DFT-PBEsol predicts that cobalt diffusion along the CSL heterointerface of Cu(111) and Al-terminated α-phase Al₂O₃(0001) (matched at 13:4 surface cells, rotated by 13.9°, Al2O3 strained by -4.2% and -4.2%) (remark: the same calculation in r2SCAN missed its lab check; an idealized interface; the cell's two interfaces act on each other across the thin layer) has a segregation energy from the Cu lattice interior, most stable bulk site as reference (negative = stable segregation) of -0.30 eV.
DFT-PBEsol gives fluorine at the symmetric [1̄11] tilt boundary Σ7 (321) of fcc copper (1.05 solute atoms per nm²) (remark: the same calculation in r2SCAN missed its lab check) an impurity segregation energy at its preferred segregation site, relative to its preferred site in bulk copper (negative if bound) of -1.00 eV.
RPBE gives sulfur diffusion along the CSL heterointerface of Cu(111) and Ta-terminated TaN(0001) in the WC structure (matched at 4:3 surface cells, rotated by 30°, TaN strained by -0.6% and -0.6%) (remark: the same calculation in r2SCAN missed its lab check; an idealized interface) a segregation energy from the Cu lattice interior, most stable bulk site as reference (negative = stable segregation) of -1.09 eV.
RPBE predicts that Mg diffusion along the coincidence interface of Cu(111) with C-terminated 3C-SiC(-1-1-1) (matched at 13:9 surface cells, rotated by 13.9°, SiC strained by -1.4% and -1.4%) (remark: the same calculation in r2SCAN missed its lab check; an idealized interface) has a segregation energy from the Cu lattice interior, most stable bulk site as reference (negative = stable segregation) of -0.90 eV.
RPBE predicts that Si diffusion along the coincidence interface of Cu(111) with bcc Ta(110) (matched at 14:10 surface cells, rotated by 10.2°, Ta strained by 3.1% and -2.7%) (remark: the same calculation in r2SCAN missed its lab check; an idealized interface) has a segregation energy from the Cu lattice interior, most stable bulk site as reference (negative = stable segregation) of -0.34 eV.